First-principles data

potassium germyl (space group #11) was studied in DFT (PBEsol), where its elastic Debye temperature equals 245.0 K.
Within DFT (PBEsol), CdMgGe2P4 (space group #82) is found to have an elastic Debye temperature of 350.8 K.
Ga3In2BP6 (space group #25) was studied in GFN1-xTB (tight binding), where its elastic Debye temperature equals 353.9 K.
Within DFT (PBEsol), NiRuSc2 (space group #123) is found to have an elastic Debye temperature of 416.1 K.
Within HISS, SrGe4O9 (space group #5) is found to have an elastic Debye temperature of 506.5 K.
Within DFT (PBEsol), Ga4Pb3CdO10 (space group #1) is found to have an elastic Debye temperature of 263.9 K.
FeBaAsO6 (space group #149) was studied in DFT (PBEsol) (remark: not the ground state), where its elastic Debye temperature equals 432.1 K.
Within DFT (PBEsol), CsScS2 (space group P-3m1) is found to have an elastic Debye temperature of 302.6 K.
Al4Pd2YBa (space group #38) was studied in DFT (PBEsol), where its elastic Debye temperature equals 283.6 K.
Within DFT (PBEsol), ZnPdLu2O6 (space group #148) is found to have an elastic Debye temperature of 338.1 K.
Within DFT (PBEsol), Rh2TiHfBa2As4 (space group #21) is found to have an elastic Debye temperature of 232.7 K.
Within DFT (PBEsol), BAl3P3Sb (space group #156) is found to have an elastic Debye temperature of 374.4 K.